When an ultrathin sheet of monoclinic Bi2Sb4S4Te5 in Cm, #8 (layer count 2) is calculated with r2SCAN+D3(BJ), the cleaving energy is 0.3 J/m^2. When an ultrathin sheet of monoclinic ZrTeSe4 in P2/m, #10 (layer count 2) is calculated with r2SCAN+D3(BJ), the cleaving energy is 0.3 J/m^2. We ran r2SCAN+D3(BJ) on an ultrathin sheet of monoclinic Hf5SSe8Te in Cm, #8 (layer count 2) and found that its cleaving energy is 0.3 J/m^2. When an ultrathin sheet of orthorhombic NbMoS4 in Pmmn, #59 (1L) is calculated with rev-vdW-DF2, the cleaving energy is 0.4 J/m^2. We ran LDA on an ultrathin sheet of monoclinic ZrTiSe2Te2 in P2/m, #10 (layer count 3) and found that its cleaving energy is 0.3 J/m^2. We ran rVV10 on an ultrathin sheet of monoclinic Zr2TaS6 in C2/m, #12 (1L) and found that its cleaving energy is 0.4 J/m^2. When an ultrathin sheet of monoclinic InSbS2Se in P2_1/m, #11 (layer count 2) is calculated with rVV10, the cleaving energy is 0.5 J/m^2. We ran optB88-vdW on an ultrathin sheet of monoclinic TaMoReSe6 in Cm, #8 (1L) and found that its cleaving energy is 0.4 J/m^2. We ran rVV10 on an ultrathin sheet of monoclinic silver chromium thiophosphate (AgCrP2S6) in P2/c, #13 (layer count 2) (remark: not the ground state) and found that its cleaving energy is 0.4 J/m^2. When an ultrathin sheet of rhombohedral CaMgSbI in R-3m, #166 (1L) is calculated with rVV10, the cleaving energy is 0.2 J/m^2. We ran PET-OMat-S+D3(BJ) (machine-learned potential) on a sheet of InGa2Te3 in Cm (1 layer) and found that its cleaving energy is 0.3 J/m^2. We ran PET-MAD-S 1.6+D3(BJ) (machine-learned potential) on an ultrathin sheet of monoclinic TaMo3ReS10 in Cm, #8 (layer count 2) and found that its cleaving energy is 0.5 J/m^2.